## N dangling bond (backed by three Ga) near the interface of Al2SiO5 on GaN(0001), 1.0 Å into the GaN from interface 2, the N face, (000-1), of GaN against Al2SiO5, total charge +1, reaction: N-H + H on an anion → bare N + H2
r²SCAN results
remark: one path at one site in one model; not checked against measurements
energy of the initial state relative to the neutral dangling bond alone, H2 in the gas and a hole at the valence edge of GaN: -4.05 eV